Computed values

1. Fe3MnSi4 [R3]: r2SCAN meta-GGA calculated energy band gap 0.0 eV
2. SrCaLaNbO6 [Pc]: r2SCAN meta-GGA magnetic moment 0.0 μB/atom
3. GaYS3 [Ama2]: r2SCAN+rVV10 mass density 3.34 g cm⁻³, E_hull (compound itself excluded from the hull) 63 meV per atom, cohesive energy 4.89 eV/atom
4. GaPdV6 [Pm-3], (110) surface: r2SCAN meta-GGA specific surface energy 2.5 J/m^2
5. TaTi4N4 [I4/m], (310) surface: DFT-LDA work function Φ 3.4 eV
6. Ta2CoSi2 [C2/m]: DFT-LDA calculated energy band gap 0.0 eV
7. Ba2Fe2OS2F2 [I4/mmm]: r2SCANh ΔEf -2.5 eV/atom
8. CuHf2N [P63/mmc], (10-12) surface: r2SCAN meta-GGA specific surface energy 1.7 J/m^2